First-principles data

tetragonal TiAg4S4 [I-42m], lattice fixed to that of Ag4TiSe4
functional: HSE06
calculated minimum direct energy gap: 2.710 eV

orthorhombic AgPd2Sr2 [Immm], shear strain of +0.75% between the [010] and [100] directions
functional: PBEsol
softest optical mode frequency at q = 0 (negative if unstable): 71.31 cm-1

tetragonal ZnMgSe2 [P-4m2], +1.5% equibiaxial strain in (001)
functional: r2SCAN
perpendicular strain ε⊥ along the (001) normal: -1.839 %

rutile vanadium(IV) oxide [P42/mnm], under uniaxial strain of +2% in the [110] direction
functional: PBEsol
N(E) within ~0.2 eV of EF: 0.526 states/eV per atom
electron spin polarization in an energy window around EF: 76.90 %
maximum site-projected spin moment: 0.865 Bohr magnetons
ΔE vs. the undeformed cell: 5.471 meV per atom
σ (uniaxial, tension positive): 8.818 GPa